DFT results

γ′-Co4N, evaluated at temperature T = 300 K by r2SCAN => percentage ratio of third-order to harmonic forces under classical thermal sampling 19, Γ_4ph as a percentage of Γ_total for heat-carrying phonons 17, percent of lattice heat conduction due to interband phonon tunneling 2
TlTbS2 in R-3m, at 300 K by r²SCAN+rVV10 => percentage ratio of third-order to harmonic forces under classical thermal sampling 20, Γ_4ph as a percentage of Γ_total for heat-carrying phonons 21, percent of lattice heat conduction due to interband phonon tunneling 4
WSeS in P-6m2, at 300 K by r²SCAN+rVV10 => percentage ratio of third-order to harmonic forces under classical thermal sampling 12, Γ_4ph as a percentage of Γ_total for heat-carrying phonons 5, percent of lattice heat conduction due to interband phonon tunneling 0.00
GeSe3Si in C2/m, evaluated at temperature T = 600 K by r²SCAN+rVV10 => percentage ratio of third-order to harmonic forces under classical thermal sampling 24, Γ_4ph as a percentage of Γ_total for heat-carrying phonons 18, percent of lattice heat conduction due to interband phonon tunneling 5
BaSc2(P2O7)2 in P-1, at 300 K by r2SCAN => percentage ratio of third-order to harmonic forces under classical thermal sampling 13, Γ_4ph as a percentage of Γ_total for heat-carrying phonons 11, percent of lattice heat conduction due to interband phonon tunneling 13
calcium tin sulfide (CaSnS3) in R-3, evaluated at temperature T = 300 K by r2SCAN => percentage ratio of third-order to harmonic forces under classical thermal sampling 18, Γ_4ph as a percentage of Γ_total for heat-carrying phonons 4, percent of lattice heat conduction due to interband phonon tunneling 6
CoGaAlO4 in P4122, at 600 K by r²SCAN+U => percentage ratio of third-order to harmonic forces under classical thermal sampling 19, Γ_4ph as a percentage of Γ_total for heat-carrying phonons 5, percent of lattice heat conduction due to interband phonon tunneling 10
rhombohedral graphite (C) in R-3m, evaluated at temperature T = 600 K by r²SCAN+rVV10 (remark: Its ground state's k-mesh showed a gap that its calculated bands lack, so these runs had an insulator's smearing and k-points, and their numbers may be far off) => percentage ratio of third-order to harmonic forces under classical thermal sampling 11, Γ_4ph as a percentage of Γ_total for heat-carrying phonons 9, percent of lattice heat conduction due to interband phonon tunneling 0.00